According to PET-OMat-S (machine-learned potential), LiMg₆MnO₈ (space group P4/mmm) (+2% biaxial strain in the (100) plane, other dimensions held) has a strain energy of 7.685 meV atom⁻¹ and a half-trace of the in-plane stress tensor (compression negative) of 6.019 GPa. At the GGA-PBE level, HfMoN₂ (space group P6̄m2) shows a cell volume per atom of 10.9 Å^3/atom.